{"formula": "ordered LiCl0.8Br0.2", "sg": "Immm, no. 71", "case": "+2.4% equibiaxial strain in (010)", "xc": "PBEsol", "energy difference ΔE with respect to the unstrained lattice [meV per atom]": 3.366, "mean biaxial stress (tension positive) [GPa]": 1.375}
{"formula": "Na11Tl3Mn2O9", "sg": "P3, no. 143", "xc": "PBE+U", "computed k-mesh bandgap (can be wider than the actual bandgap, values under 0.1 eV given as 0) [eV]": 0.57}
{"formula": "Ga3PAs2", "sg": "Cm", "case": "+2.4% uniaxial strain along [001]", "xc": "GLLB-SC", "orientationally averaged effective hole mass (harmonic average) [m0]": 0.153}
{"formula": "ordered CaCd0.5Zn0.5S2", "sg": "P4/mmm, no. 123", "xc": "PBEsol", "remark": "doubtful", "N(E) within ~0.2 eV of E_F [states/eV per atom]": 0.059}
{"formula": "RuCo3NiSi10", "sg": "Imm2, no. 44", "case": "+3% equibiaxial strain in (001)", "xc": "WC", "N(E) within ~0.4 eV of E_F [states/eV per atom]": 0.380}
{"formula": "Pt7GeSi", "sg": "P3m1, no. 156", "xc": "MACE-MPA-0 (machine-learned potential)", "C11 [GPa]": 199.6, "C12 [GPa]": 226.7, "C13 [GPa]": 141.9, "C33 [GPa]": 145.6, "C44 [GPa]": 34.04}
{"formula": "MnPdTi2O6", "sg": "R3, no. 146", "xc": "PBEsol", "remark": "doubtful", "E_f [eV atom⁻¹]": -2.2}
{"formula": "Ni3Al4", "sg": "C2/m", "xc": "PBEsol", "atomic volume [Å³/atom]": 14}
{"formula": "ZrNbTi2O8", "sg": "C222, no. 21", "case": "+0.8% equibiaxial strain in (010)", "xc": "PBE", "energy difference ΔE with respect to the unstrained lattice [meV per atom]": 1.137, "mean biaxial stress (tension positive) [GPa]": 1.963}
{"formula": "ordered TaW0.5Mo1.5C3", "sg": "Cm, no. 8", "case": "uniaxial strain ε = +1.5% along [001]", "xc": "PBE", "longest Mo–X distance (X = first-shell neighbor) [Å]": 2.381, "average Poisson strain [%]": -0.369}
{"formula": "NaLiTa2O6", "sg": "R32", "xc": "MACE-MPA-0 (machine-learned potential)", "bulk modulus K [GPa]": 140}
{"formula": "PbTi2SnO6", "sg": "P4/mmm", "case": "at 6 GPa", "xc": "LDA+U", "atomic volume [Å³/atom]": 12}